First-principles data

We ran r2SCAN on a neutral Te vacancy (site 2 of 2) in Y6Sb2AsTe3 (P-1) (36-atom cell, from the pure elements) and found that its E_form is 4.12 eV. When RhNi4 (I4/m, #87) is calculated with MACE-MPA-0 (machine-learned potential), the K_0 is 214 GPa. When a (100)-oriented surface of WMo (P4/nmm, #129) (film thickness 11.1 Å) is calculated with optB86b-vdW, the workfunction is 4.79 eV. When a P_{S} center (site 1 of 6) in Cd7ZnS8 (Amm2, #38) (1 out of 16) is calculated with LDA, the calculated largest spacing between adjacent energy levels near the Fermi level is 0.611 eV and the calculated ε(lowest unoccupied) − ε(highest occupied) is 0.000 eV. We ran HISS on a Ta_{Cu} center (site 2 of 2) in Cu3AsSe4 (I-42m, #121) (1 out of 15) (remark: doubtful: the run may have ended in a false, metastable or unconverged electronic or spin state) and found that its electronic density of states near the Fermi level (within about 0.4 eV) is 0.187 states/eV per atom. When InGaAl3Sb5 (Cm, #8) is calculated with PBEsol, the wavenumber of the lowest-lying optical phonon at the Brillouin zone centre (negative if imaginary) is 40.08 cm-1. When Sn substituting for Al in Nb4AlC3 (P63/mmc) (25% Sn) is calculated with LDA, the electronic density of states near the Fermi level (within about 0.4 eV) is 0.341 states/eV per atom. We ran PBEsol on Fe2Ni3 (C2/m, #12) and found that its calculated band gap is 0.00 eV. We ran LDA on a 2D sheet of InGaS2Se (Cmc21, #36) (N = 3 layers) and found that its cleaving energy is 0.19 J m⁻². We ran HSE06 on a (001)-oriented surface of K2TlBr3 (Immm, #71) (film thickness 20.9 Å) and found that its calculated min. direct gap is 4.481 eV. When a neutral Cd-on-Zn antisite (site 1 of 2) in MgCdZn2Te4 (R3m) (32-atom cell, from the pure elements) is calculated with r2SCAN+D3(BJ) (remark: doubtful: it includes the strain energy of another functional's geometry), the E_form is -0.09 eV. We ran PBEsol on TiNbMo2N4 (P-6m2, #187) and found that its calculated band gap is 0.00 eV.